Computed values

[CCSD(T)//PBE0-D3(BJ)] gas-phase reaction NiCl2(cod) → NiCl2 + cod, cod: 1,5-cyclooctadiene (remark: not checked against measurements; a ground state's spin is unsure; the program warned about an electronic state): BDE_298 = 149.8 kJ/mol
[LC-ωPBE-D3(BJ)/SMD//B3LYP-D4] the aqueous cleavage of the Si-N bond of Si(OH)2-NH in the ring Si(OH)2NH(SiH2NH)3 (a cluster model of silicon nitride) by HF2⁻, 3 further explicit waters, etchant at 1 mol/L, associative path (remark: this method missed its lab check; ωB97M-V's Si-N barriers are far below those from measured etch rates): overall free-energy barrier ΔG‡ (25 °C, largest climb from the reactants or any earlier minimum) = 59.1 kJ/mol, log10 k (Eyring, per bond, k in s⁻¹, 25 °C, 1 M etchant) = 2.4